rev-vdW-DF2 run on cluster of 3 Ni atoms on Si(111) terminated by a single H on each top Si atom, lowest form found, including any reaction with the surface (remark: the same calculation in r2SCAN+rVV10 missed its lab check; it reacts with the surface, and a lower structure may well be missing) finished: E_form per atom (vs. bulk metal) = 0.82 eV